First-principles data

Task: estimate the r2SCAN+rVV10 result for the reaction CH3* + H* → CH4(g) (recombinative desorption) at two bonded surface atoms (Ga-CH3 and As-H) on otherwise clean GaAs(110), strained by −3.0% in its plane (1.27 nm² cell).
Answer: TS distance between the C and H atoms that become bonded 1.59 Å, TS bond length of the Ga–C bond that is cleaved 2.12 Å, TS bond length of the As–H bond that is cleaved 1.81 Å and lower bound on the magnitude of the imaginary frequency at the transition state 1099 cm^-1

Task: estimate the r2SCAN meta-GGA result for an extra P atom in amorphous Ru37Ta37N26 (relaxed from the largest voids, mean over sites) (remark: not checked against measurements; a learned potential made the glass).
Answer: insertion energy relative to bulk P -0.23 eV

Task: estimate the rev-vdW-DF2 result for Ti(C6H6) adsorbed on Si/Ti-terminated Ti5Si3(0001) (remark: the program warned about an electronic state).
Answer: shortest Ti–Si bond length between adsorbate and surface 2.51 Å, shortest bond from adsorbate Ti to surface Ti 2.59 Å, shortest C–Ti bond length between adsorbate and surface 2.24 Å, length of the longest Ti-C bond within the adsorbed species 2.67 Å and largest C-C bond length inside the adsorbate 1.55 Å

Q: What does rev-vdW-DF2 give for CH3 on CH2CHCHCH2-precovered Mo(110) (1.8 CH2CHCHCH2/nm²) (1.12 nm² cell) (remark: this method missed its lab check on clean surfaces; the layer has a lower arrangement that the search missed)?
A: The surface binding energy of the adsorbate, Eb (negative if bound) is -2.62 eV and the ΔΔE_ads vs. clean surface (positive = weaker binding) is 0.06 eV.

Q: What does DFT (PBEsol) give for the band of the O-H stretch of weakly hydrogen-bonded OH bonded to Si (3 modes per cell) at the reacting site before the step O-H* + HfCl4 → O-HfCl3* + HCl on α-quartz SiO2(10-10) with 7.6 vicinal silanols per nm² (1.3 nm² cell) (remark: not checked against measurements; rough, from few k-points)?
A: The in-plane IR intensity per cell (x + y) is 2200 km/mol.

Q: What does harmonic transition-state theory on optB88-vdW//rev-vdW-DF2 give for the reaction Ti(cyclo[CCHCHCHCH])(Cp)* → Ti(Cp)* + cyclo[CCHCHCHCH]* on Si/Ti-terminated C54-TiSi2(131) (axes a < b < c) (remark: the same calculation in rev-vdW-DF2 missed its lab check on barriers; an adsorbate's ring lies on the surface, and has nearly left its metal; the saddle has no imaginary mode on a rigid slab)?
A: The base-10 logarithm of the forward reaction rate constant in s⁻¹ at 200 °C is 6.1, the base-10 logarithm of the forward reaction rate constant in s⁻¹ at 300 °C is 7.3 and the base-10 logarithm of the forward reaction rate constant in s⁻¹ at 400 °C is 8.1.

Q: What does DD-r2SCAN give for Mn on Y's site in cubic Y2O3 (Ia-3) (on the Y site with 6 O neighbours at a mean 2.28 Å, net spin 4 μB at charge 0 and 5 μB at charge -1) (remark: the host also self-traps holes; such values missed their lab check)?
A: The vertical emission energy for radiative hole capture at charge state -1 is 1.48 eV and the vertical photoionization energy for hole emission from charge state 0 is 5.12 eV.

Q: What does ωB97M-V/SMD//B3LYP-D4 give for Al–N bond cleavage in AlCl2(H2O)-NH2 (a cluster model of AlN) by H3PO4 in aqueous solution (3 further explicit waters, etchant at 1 mol/L, a path on which the metal first binds the new group) (remark: this method missed its lab check; includes the metal's uptake of water; the metal may hold too few waters)?
A: The ΔE_elec of the reactant complex vs. separated reactants is -101.8 kJ mol⁻¹, the electronic energy of TS1 (Al–O bond formation) relative to the isolated reactants is -58.0 kJ mol⁻¹, the electronic energy of the 1st intermediate (target bond intact, non-water ligand added to the metal) minus the sum of the electronic energies of the isolated reactants is -77.7 kJ mol⁻¹, the Eel(TS2, 3 H transfers) − Eel(separated reactants) is -71.0 kJ mol⁻¹, the ΔEel of INT2 vs. separated reactants (scissile bond intact, new non-aqua ligand on the metal) is -120.6 kJ mol⁻¹ and the electronic energy of the third transition state (Al–N bond breaking with hydrogen transfer) with respect to the isolated reactants is -51.2 kJ mol⁻¹.

Q: What does PBEsol with a finer k-mesh on r2SCAN+rVV10 geometries give for an orthorhombic (Pca2_1) Hf0.5Zr0.5O2(001) ferroelectric capacitor with Ta-terminated TaN(111) electrodes at zero bias (8 cation planes thick, ordered alloy, rock-salt TaN strained to fit the film, abrupt single-domain model, polarization counted from cubic fluorite, with 1/2 O removed and 1/2 F added for each outermost cation at its top interface, at the top electrode) (remark: the same calculation in r2SCAN+rVV10 missed its lab check; an electrode reconstructed; includes any change in the interface's bonding)?
A: The change in electron barrier height on polarisation reversal (pointing away from the electrode minus towards it) is -0.34 eV.

Q: What does r2SCAN+rVV10 give for a lone vanadium adatom on a hexagonal BN monolayer (remark: this method missed its lab check on metal adatoms)?
A: The adatom binding energy relative to the free atom (negative = bound) is -0.665 eV.

Q: What does r2SCAN meta-GGA give for polar orthorhombic (Pca21) HfO2 with La on 6.25% of the cation sites and compensating vacancies on 1.56% of the O sites ((001) film at 0% biaxial strain, one quasi-random Hf30La2O63 cell, uniform polarization reversal with oxygen crossing the cation planes, through Pbcm) (remark: the same calculation in r2SCAN+rVV10 missed its lab check; real films switch at far lower fields)?
A: The intrinsic switching field from the maximum slope of the energy path, forward is 18.6 MV/cm and the intrinsic coercive field from the maximum slope of the switching path, backward is 18.2 MV/cm.

Task: estimate the r2SCAN on HSE06 geometries result for the Al-Ge pair (AlZr–GeZr) in monoclinic zirconia (P21/c) (charge 0, spin 1/2, about C1 symmetry, nucleus: O with 4 Zr at 2.13 to 2.29 Å, 2.83 Å from the atom with the most spin) (remark: a lower, rearranged state exists; in a test radical the isotropic part was over 25% off the all-electron value).
Answer: ¹⁷O Fermi contact term -3.94 MHz and anisotropic part b of the ¹⁷O hyperfine interaction (A∥ = a_iso + 2b) -3.11 MHz

Q: What does HSE06 hybrid DFT give for an extra carbon atom in an interstitial position near the Al2O3/SiC(0001) boundary (4H polytype) (1.0 Å into the amorphous Al2O3 from interface 1, the Si face, (0001), of 4H-SiC against Al2O3, bonded to 1 O + 1 Si at charge +2, bonded to 1 Al + 1 H + 1 O + 1 Si at charge -2) (remark: one site in one model; the defect moves or rebonds away from this site)?
A: The M_tot (spin) for charge state -1 is 1 Bohr magnetons, the shortest bond distance from the C atom, to a neighbouring H, charge state -1 is 1.103 Å, the q_IAO(C), charge state -1 is -0.56 e and the largest Hirshfeld atomic magnetic moment, on Si, in charge state -1 is 0.54 Bohr magnetons.

Task: estimate the r2SCAN+rVV10 result for the etch step HBr(g) → Br (on 1 Al) + H (on 1 O) (HBr splitting its H-Br bond, starting over Al and O) on hydroxylated α-Al2O3(1-102) slab with a terminal OH density of 4.1 nm⁻² and a bridging OH density of 4.1 nm⁻² (1.22 nm² cell).
Answer: ΔZPE of reaction, from isolated reactants to product 0.15 eV

Task: estimate the r2SCAN+rVV10 result for the band of the antisymmetric Si-C stretch of CH3 bonded to Si (mixed with the rock of CH3 bonded to Si; skeletal bend at Si bonded to two C and two O; one mode per cell) at the reacting site after the step O-H* + O-SiMe2(NMe2)* → (O)2SiMe2* + HNMe2 (earlier: SiMe2(NMe2)2 binds at O-H and loses NMe2 as HNMe2) on a-InGaZnO4 terminated by OH at an areal density of 6.9 nm⁻² (1.2 nm² cell) (remark: such values missed their lab check in r2SCAN+rVV10; one small patch, and a learned potential made the glass; the product may have lower forms).
Answer: ω_harm 783 cm^-1 and harmonic wavenumber after deuteration (H → D) 696 cm^-1

Q: What does HISS give for a regular As-As bond with added H near the interface of Al2O3 on As-terminated GaAs(001) (1.0 Å into the GaAs from interface 1, the upper As-terminated (001) face of GaAs against Al2O3) (remark: one site in one model; includes a wider rearrangement of the stack; the same calculation in HSE06 missed its lab check)?
A: The Fermi level position above the GaAs VBM where the stable charge state changes between +1 and -1 is 0.43 eV.

Q: What does r2SCAN+rVV10 on rev-vdW-DF2 geometries give for an ordered monolayer of the thiol C8H18S (R-SH → RS* + ½ H2, R = octyl) on pristine Re(0001) (3.81 molecules per nm², 1 per cell) (remark: this kind of calculation missed its lab check; such changes were mostly too negative)?
A: The work function difference (coated minus uncoated) is -1.71 eV.

Q: What does TASK on r2SCAN geometries give for Ga-site-doped GaAs (F-43m) with 3.4×10²⁰ Y atoms per cm³ (1.56% of that sublattice) (periodic array of neutral dopants, at the undoped r2SCAN lattice, no spin-orbit coupling) (remark: not checked against measurements)?
A: The centre of the Y d level in the conduction band measured from the top of the valence band is 2.79 eV, the E_min − E_VBM for the Y d level in the conduction band is 2.73 eV, the top of the Y-derived d level resonant in the conduction band, referenced to Ev is 2.86 eV, the fractional occupation of the Y d level in the conduction band is 0.0 % and the Y character of the Y d level in the conduction band is 31 %.

Q: What does PBE0-D3(BJ)//ωB97X-D3(BJ) give for the complex of W(CH3)6 with atomic oxygen that precedes the gas-phase abstraction yielding W(CH2)(CH3)5 and OH (triplet) (remark: not checked against measurements)?
A: The relative enthalpy ΔH at 298 K (isolated reactants taken as zero) is -4.9 kJ mol⁻¹.

Task: estimate the PBEsol on HSE06 geometries result for the Zn-vacancy pair (ZnAl–VAl) in wurtzite aluminum nitride (charge -1, spin 3/2, about Cs symmetry, nucleus: Al with 4 N at 1.84 to 1.89 Å, 1.84 Å from the atom with the most spin, mean of 2 alike).
Answer: ²⁷Al quadrupolar coupling constant -4.48 MHz and spin-up minus spin-down electron count in the atom's Voronoi cell 0.007 electrons

Q: What does rev-vdW-DF2 give for O at the transition state for diffusion into the stepped Rh(211) surface (the most weakly bound atom of an adsorbed layer of 9.9 O atoms/nm² (7 per cell), with the others left on the surface, between its most stable site up to 2.15 Å deep and that 2.15 to 4.3 Å deep) (remark: a whole plane shifted sideways, so it may depend on the slab's size)?
A: The magnitude of the largest host-atom displacement from all O in the simulation cell is 0.95 Å and the energy cost of the host-lattice distortion caused by all O atoms in the cell together is 4.42 eV.

Task: estimate the HISS result for single hydrogen atom at an oxygen vacancy site in amorphous In-Sn-Zn oxide, cation ratio In:Sn:Zn = 4:1:1 (mean over sites) (remark: a learned potential made the glass; not checked against measurements; leaves out levels buried in the valence band, so may be too shallow; some of its traps are shallow in r2SCAN, and may ionise in a larger cell).
Answer: occupied Kohn-Sham defect level with respect to the conduction band edge, charge -1 -1.02 eV

Task: estimate the DD-PBE0 on HSE06 geometries result for a Mo atom occupying a Ti lattice site (MoTi) in rutile (titanium dioxide) (charge 0, spin 1, about C2h symmetry, nucleus: Ti with 6 O at 1.93 to 1.98 Å, 3.58 Å from the atom with the most spin, mean of 2 alike) (remark: hardly checked against measurements for such a metal).
Answer: isotropic part of the ⁴⁷Ti hyperfine tensor -1.12 MHz and axial component of the ⁴⁷Ti hyperfine tensor, (A∥ − a_iso)/2 -0.33 MHz

Q: What does B3LYP-D4/C-PCM give for the breaking of the silicon-silicon bond in SiH(SiH3)(OH)-SiH3 (a molecular model of silicon) by the NH2O⁻ ion in water (3 further explicit waters, etchant at 1 mol/L, associative path) (remark: this method missed its lab check)?
A: The ΔG(lower → upper point) at T = 25 °C using the barrier-determining pair from ωB97M-V is 55.2 kJ mol⁻¹.